Calculated properties

formula; system; method; remark; result
the reaction Ni(CH2CHCH2)(Cp)* → Ni(CH2CHCH)(Cp)* + H* on Al/Ni-terminated NiAl(110) precovered with 2.1 CH3CH(CH2)CH3 per nm²; 0.94 nm² cell; harmonic transition-state theory on rev-vdW-DF2; "this method missed its lab check on clean surfaces' barriers; may be too fast, as any rise to the separated fragments isn't counted"; "decadic logarithm of the forward rate coefficient in s⁻¹ at 200 °C 3.2; decadic logarithm of the forward rate coefficient in s⁻¹ at 300 °C 4.8; decadic logarithm of the forward rate coefficient in s⁻¹ at 400 °C 5.9; log10 of the reactive sticking coefficient at 300 °C, neglecting site blocking by the layer -6.4"
conversion of adsorbed 1,3-cyclohexadiene into cyclo[CH2CHCHCHCHCH]* and H* on Rh(111) precovered with 3.0 PF3/nm²; 1.01 nm² cell, chd: 1,3-cyclohexadiene; harmonic transition-state theory on RPBE//rev-vdW-DF2; "the saddle is mainly another motion than the bond's breaking; may be too fast, as any rise to the separated fragments isn't counted"; "decadic logarithm of the forward rate coefficient in s⁻¹ at 200 °C 8.9; decadic logarithm of the forward rate coefficient in s⁻¹ at 300 °C 9.7; decadic logarithm of the forward rate coefficient in s⁻¹ at 400 °C 10.3"
surface reaction O3_ads → O2_ads + O_ads on Ir(111) with 7.8 × 10¹⁴ cm⁻² of preadsorbed CO; cell cross-section 1.03 nm^2; harmonic transition-state theory on rev-vdW-DF2; "this method missed its lab check on clean surfaces' barriers; the layer rearranges into a higher form than its reference, and a lower one may exist; an adsorbed state may be short-lived; it may split as it lands; no saddle, as the path falls straight to the products"; "decadic logarithm of the forward rate coefficient in s⁻¹ at 200 °C 13.0; decadic logarithm of the forward rate coefficient in s⁻¹ at 300 °C 13.1; decadic logarithm of the forward rate coefficient in s⁻¹ at 400 °C 13.1"
Langmuir–Hinshelwood step WF6* + AlH2* → WF5* + AlH2F* on W(110); -; harmonic transition-state theory on optB88-vdW//rev-vdW-DF2; "the same calculation in rev-vdW-DF2 missed its lab check on barriers; an adsorbed state has a lower form, perhaps behind a barrier; the path may rise further; only an estimate, as no saddle converged"; "log10 of the forward rate constant in site⁻¹ s⁻¹ at 200 °C and unit coverages 1.2; log10 of the forward rate constant in site⁻¹ s⁻¹ at 300 °C and unit coverages 3.1; log10 of the forward rate constant in site⁻¹ s⁻¹ at 400 °C and unit coverages 4.5"
cleavage of CH3CHCH2NCH3* into CH3CHCHNCH3* and H* on the Al/Cu-terminated (101) surface of θ-phase CuAl2; -; harmonic transition-state theory on rev-vdW-DF2; "this method missed its lab check on barriers; the surface itself rearranges"; "decadic logarithm of the forward rate coefficient in s⁻¹ at 200 °C 3.7; decadic logarithm of the forward rate coefficient in s⁻¹ at 300 °C 5.6; decadic logarithm of the forward rate coefficient in s⁻¹ at 400 °C 6.8"
the reaction Ru(cymene)(chd)* → Ru(cymene)* + chd* on Ru(10-15) precovered with 0.6 cymene per nm²; 1.69 nm² cell, chd: 1,3-cyclohexadiene, cymene: p-cymene; harmonic transition-state theory on r2SCAN+rVV10//rev-vdW-DF2; "the same calculation in rev-vdW-DF2 missed its lab check on clean surfaces' barriers; an adsorbate's ring lies on the surface, and has nearly left its metal; it may split as it lands; the barrier may be far too high, as the path may not begin at the reactant's lowest pose; the layer rearranges into a higher form than its reference, and a lower one may exist; close to its periodic image, so may depend on the cell's size; the search may have missed a lower arrangement of the layer; may be too fast, as any rise to the separated fragments isn't counted"; "decadic logarithm of the forward rate coefficient in s⁻¹ at 200 °C 2.4; decadic logarithm of the forward rate coefficient in s⁻¹ at 300 °C 4.3; decadic logarithm of the forward rate coefficient in s⁻¹ at 400 °C 5.7"
reaction Ni(dmap)2* → Ni(CH3N(CH3)CH2C(CH3)O)(dmap)* + H* on Ni(111); dmap: 1-dimethylamino-2-propoxide; harmonic transition-state theory on optB88-vdW//rev-vdW-DF2; the same calculation in rev-vdW-DF2 missed its lab check on barriers; "decadic logarithm of the forward rate coefficient in s⁻¹ at 200 °C 6.6; decadic logarithm of the forward rate coefficient in s⁻¹ at 300 °C 8.0; decadic logarithm of the forward rate coefficient in s⁻¹ at 400 °C 9.0; log10(k_rev/s⁻¹) at 300 °C, per site at unit coverages 5.0; log10 of the reactive sticking probability at 300 °C 0.0"
Al(C2H5)3–Cl bond-breaking step Al(C2H5)3Cl* → Al(C2H5)3* + Cl* on Al-terminated D023-ZrAl3(110); -; harmonic transition-state theory on rev-vdW-DF2; "this method missed its lab check on barriers; only an estimate, as no saddle converged; further bonds break past the saddle"; "decadic logarithm of the forward rate coefficient in s⁻¹ at 200 °C 9.9; decadic logarithm of the forward rate coefficient in s⁻¹ at 300 °C 10.4; decadic logarithm of the forward rate coefficient in s⁻¹ at 400 °C 10.9; log10(k_rev/s⁻¹) at 300 °C, per site at unit coverages 7.1"
reaction Pt(CH3)3(Cp)* → Pt(CH3)2(Cp)* + CH3* on Pt(111); -; harmonic transition-state theory on rev-vdW-DF2; this method missed its lab check on barriers; "decadic logarithm of the forward rate coefficient in s⁻¹ at 200 °C -0.3; decadic logarithm of the forward rate coefficient in s⁻¹ at 300 °C 2.4; decadic logarithm of the forward rate coefficient in s⁻¹ at 400 °C 4.2; log10 of the reactive sticking probability at 300 °C -4.8"
dissociation of adsorbed CH3NC(CH3)NCH2 into adsorbed CH3CNCH3 and CH2N on the Al-terminated Ni2Al3(10-11) surface; -; harmonic transition-state theory on r2SCAN+rVV10//rev-vdW-DF2; "the same calculation in rev-vdW-DF2 missed its lab check on barriers; a much lower path may exist"; "decadic logarithm of the forward rate coefficient in s⁻¹ at 200 °C -2.1; decadic logarithm of the forward rate coefficient in s⁻¹ at 300 °C 0.5; decadic logarithm of the forward rate coefficient in s⁻¹ at 400 °C 2.3; log10(k_rev/s⁻¹) at 300 °C, per site at unit coverages -3.4; log10 of the reactive sticking probability at 300 °C 0.0"
surface reaction Ti(cyclo[CCHCHCHCHCH])(C6H6)(ads) → Ti(C6H6)(ads) + cyclo[CCHCHCHCHCH](ads) on Ti5Si3(0001) with Si/Ti termination; -; harmonic transition-state theory on rev-vdW-DF2; "this method missed its lab check on barriers; the program warned about an electronic state; a much lower path may exist"; "decadic logarithm of the forward rate coefficient in s⁻¹ at 200 °C -3.6; decadic logarithm of the forward rate coefficient in s⁻¹ at 300 °C -0.7; decadic logarithm of the forward rate coefficient in s⁻¹ at 400 °C 1.4; log10(k_rev/s⁻¹) at 300 °C, per site at unit coverages 1.7"
cyclo[C(CH)CHCHCHCH]* → cyclo[C(C)CHCHCHCH]* + H* over Si-terminated HfSi(210) in the b < c < a axis setting; -; harmonic transition-state theory on optB88-vdW//rev-vdW-DF2; the same calculation in rev-vdW-DF2 missed its lab check on barriers; "decadic logarithm of the forward rate coefficient in s⁻¹ at 200 °C 5.5; decadic logarithm of the forward rate coefficient in s⁻¹ at 300 °C 6.8; decadic logarithm of the forward rate coefficient in s⁻¹ at 400 °C 7.8; log10(k_rev/s⁻¹) at 300 °C, per site at unit coverages 8.1"
transfer of one iodine atom from AlI3* to the surface, leaving AlI2*, on CoAl(110) (Al/Co-terminated, 6.6 preadsorbed CO/nm²); cell cross-section 0.91 nm^2; harmonic transition-state theory on rev-vdW-DF2; "this method missed its lab check on clean surfaces' barriers; the saddle has no imaginary mode on a rigid slab; the layer rearranges into a higher form than its reference, and a lower one may exist; may be too fast, as any rise to the separated fragments isn't counted"; "decadic logarithm of the forward rate coefficient in s⁻¹ at 200 °C 6.5; decadic logarithm of the forward rate coefficient in s⁻¹ at 300 °C 7.5; decadic logarithm of the forward rate coefficient in s⁻¹ at 400 °C 8.1; log10 of the reactive sticking coefficient at 300 °C, neglecting site blocking by the layer 0.0"
reaction Ni(iPr-amd)2* → Ni(iPr-amd)* + iPr-amd* on Ni/Si-terminated NiSi(111) precovered with 0.6 iPr-amd per nm²; 1.54 nm² cell, iPr-amd: N,N'-diisopropylacetamidinate; harmonic transition-state theory on RPBE//rev-vdW-DF2; "the surface itself rearranges; the layer rearranges into a higher form than its reference, and a lower one may exist; DFT didn't follow the whole path; may be too fast, as any rise to the separated fragments isn't counted; the reactant is unbound in this method, so this means little"; "decadic logarithm of the forward rate coefficient in s⁻¹ at 200 °C 1.2; decadic logarithm of the forward rate coefficient in s⁻¹ at 300 °C 3.4; decadic logarithm of the forward rate coefficient in s⁻¹ at 400 °C 4.8"
reaction MoCp(CO)2(NO)* → Mo(CO)2(NO)* + (Cp)* on Mo(321) precovered with 10.8 H per nm²; cell cross-section 1.67 nm^2; harmonic transition-state theory on RPBE//rev-vdW-DF2; "an adsorbed state may be short-lived; the barrier may be far too high, as the path may not begin at the reactant's lowest pose; only an estimate, as no saddle converged; may be too fast, as any rise to the separated fragments isn't counted"; "decadic logarithm of the forward rate coefficient in s⁻¹ at 200 °C -13.6; decadic logarithm of the forward rate coefficient in s⁻¹ at 300 °C -8.8; decadic logarithm of the forward rate coefficient in s⁻¹ at 400 °C -5.5"
Al(CH3)2Cl* → Al(CH3)2* + Cl* on Ta-precovered, Al-terminated Al3Ta(110) (17.9 Ta/nm²); cell cross-section 1.4 nm^2; harmonic transition-state theory on RPBE//rev-vdW-DF2; "a bond is so stretched that an adsorbate may be little more than its pieces; an adsorbed state may be short-lived; it may split as it lands; no saddle was found on the path; may be too fast, as any rise to the separated fragments isn't counted"; "decadic logarithm of the forward rate coefficient in s⁻¹ at 200 °C 10.2; decadic logarithm of the forward rate coefficient in s⁻¹ at 300 °C 10.8; decadic logarithm of the forward rate coefficient in s⁻¹ at 400 °C 11.3"